Calculated properties

Task: estimate the DFT-r2SCAN result for the Tc3Mo/a-ZrO2 interface (remark: a learned potential made the glass).
Answer: work function of the metal surface exposed by separating the interface 4.218 eV and work of separation W_sep without relaxation 2.676 J/m2

Q: What does DFT-r2SCAN give for an a-SiO2/largely crystalline HfO2 stack with a dipole layer of 75% Rb/25% Y oxide (remark: a learned potential made the glass)?
A: The ΔVT is -1.668 V, the change in thickness on adding the layer is 2.801 angstrom and the per-cation energy referenced to the corresponding crystalline oxide is -1.460 eV.

Q: What does r2SCAN+rVV10 give for F-43m BP(111)B deposited on F-43m SiC(111)A, lattice match 4?
A: The separation work is 6.22 J/m2, the distance between the closest film and substrate atoms is 1.76 angstrom and the interface dipole Δ is 1.37 eV.

Task: estimate the r2SCAN+rVV10 result for Pmn21 Cu2ZnSiS4(110) deposited on P-4m2 CdZnTe2(001) [zincblende (100)].
Answer: separation work 0.34 J/m2, shortest nearest-neighbor distance across the interface 2.39 angstrom and interface dipole Δ 0.02 eV

Task: estimate the DFT-r2SCAN result for a-Si0.7Ti0.3O1.22N0.52/GaN (remark: a learned potential made the glass).
Answer: insulator density 2.628 g cm⁻³ and optical dielectric constant of the insulator 3.185

Task: estimate the r2SCAN+rVV10 result for Fm-3m BaF2(111) on Fm-3m Al(111) (remark: this method missed its lab check).
Answer: cross-plane DC dielectric constant of the film 7.43

Q: What does r2SCAN+rVV10 give for Fm-3m Co2MnGe(111) deposited on R-3m Ge4As2Te7(0001)?
A: The shortest nearest-neighbor distance across the interface is 2.54 angstrom and the interface dipole Δ is -0.05 eV.

Q: What does r2SCAN+rVV10 with HSE06 band edges give for R3m NiS(11-20) on Cmcm SnSe(010) (remark: this method failed a lab check: a barrier's change between two metals on one substrate)?
A: The Schottky barrier to the conduction band is 0.55 eV and the Schottky barrier to the valence band is -0.07 eV.

Task: estimate the r2SCAN with HSE06 band edges result for the AlGaAs2(110)/Mo2C interface (remark: this method failed a lab check: a barrier's change between two contacts on one III–V crystal; this method failed a lab check: a barrier's change between two nitrides or other such compounds on Si or Ge).
Answer: Schottky barrier to the conduction band 0.59 eV and Schottky barrier to the valence band 1.15 eV

Task: estimate the r2SCAN+rVV10 with HSE06 band edges result for I4/mmm TiH2(112) on Aea2 Si2CN4(100) (remark: this method failed a lab check: a barrier's change between two metals on one substrate).
Answer: Schottky barrier to the conduction band 2.78 eV and Schottky barrier to the valence band 2.99 eV

Q: What does DFT-r2SCAN give for the Si(100)/GdSi interface, with segregated Sb?
A: The interfacial energy per unit area (γ_int) is 0.80 J/m2.

Q: What does HSE06 with spin–orbit coupling give for GaAs0.125P0.875/Al0.8125Ga0.1875P on GaP(001)?
A: The conduction-band offset (Al0.8125Ga0.1875P minus GaAs0.125P0.875) is -0.482 eV, the valence-band offset (GaAs0.125P0.875 minus Al0.8125Ga0.1875P) is 0.596 eV, the computed band gap of GaAs0.125P0.875 is 2.095 eV and the computed band gap of Al0.8125Ga0.1875P is 2.208 eV.

Q: What does DFT-r2SCAN give for an a-SiO2/largely crystalline HfO2 stack with a dipole layer of 50% Ce/50% Ga oxide (remark: a learned potential made the glass)?
A: The ΔVT is -0.253 V, the change in thickness on adding the layer is 2.535 angstrom and the per-cation energy referenced to the corresponding crystalline oxide is 0.415 eV.

Task: estimate the HSE06 with spin–orbit coupling result for Si0.25Ge0.75/Si0.125Ge0.875 on Si0.25Ge0.75(001).
Answer: conduction-band offset (Si0.125Ge0.875 minus Si0.25Ge0.75) 0.058 eV, valence-band offset (Si0.25Ge0.75 minus Si0.125Ge0.875) -0.126 eV, computed band gap of Si0.25Ge0.75 0.925 eV and computed band gap of Si0.125Ge0.875 0.856 eV

Q: What does r2SCAN with HSE06 band edges give for the crystalline Mo3VC4/a-HfO2 interface (remark: a learned potential made the glass; doubtful)?
A: The Schottky barrier to the valence band is 3.647 eV.

Task: estimate the r2SCAN+rVV10 result for I4/mcm Pt3Ge(112) deposited on Pnma Sb2S3(100).
Answer: shortest nearest-neighbor distance across the interface 2.30 angstrom and interface dipole Δ 0.32 eV

Task: estimate the r2SCAN+rVV10 result for Fd-3m HfW2(100) deposited on Cmcm ZrSi2(010).
Answer: separation work 5.45 J/m2, shortest nearest-neighbor distance across the interface 2.56 angstrom and ΔΦ (HfW2 relative to ZrSi2) -1.24 eV

Task: estimate the r2SCAN+rVV10 with HSE06 band edges result for Amm2 BaTiO3(010) with an I4/mcm BaTe2(112) overlayer.
Answer: valence-band offset (BaTe2 minus BaTiO3) 3.10 eV and conduction-band offset (BaTe2 minus BaTiO3) 0.66 eV

Q: What does r2SCAN with HSE06 band edges give for YH2 on GaN(000-1) (remark: this method failed its lab check)?
A: The Schottky barrier to the conduction band is 1.07 eV and the Schottky barrier to the valence band is 2.08 eV.

Q: What does r2SCAN+rVV10 give for P-3m1 Ag2F(10-10) on Fm-3m YSe(100)?
A: The separation work is 2.75 J/m2, the shortest nearest-neighbor distance across the interface is 2.17 angstrom and the ΔΦ (Ag2F relative to YSe) is 2.31 eV.

Q: What does a dielectric-dependent hybrid with spin–orbit coupling give for the K0.5Ag0.5TaO3–K0.5Na0.5Ta0.25Nb0.75O3 heterointerface on PbSn0.5Ti0.5O3(001) (remark: this method failed a lab check: barrier for electrons)?
A: The conduction-band offset (K0.5Na0.5Ta0.25Nb0.75O3 minus K0.5Ag0.5TaO3) is -0.585 eV.

Task: estimate the r2SCAN+rVV10 with HSE06 band edges result for Fd-3m YRh2(111) on P41212 TeO2(100) (remark: this method failed a lab check: a barrier's change between two metals on one substrate).
Answer: Schottky barrier to the conduction band 2.08 eV and Schottky barrier to the valence band 2.05 eV

Q: What does r2SCAN+rVV10 give for Na(110) in contact with LaAlO3(10−14) (remark: this method failed a lab check: a work of adhesion's change between two substrates)?
A: The ideal work of separation (W_sep) is 0.58 J/m2, the interfacial work of adhesion (bounded above by 2γ of the metal) is 0.53 J/m2 and the wetting angle θ is 0 deg.

Q: What does DFT-r2SCAN give for the Cd2SeTe(110)/Lu interface?
A: The interfacial energy per unit area (γ_int) is -2.75 J/m2.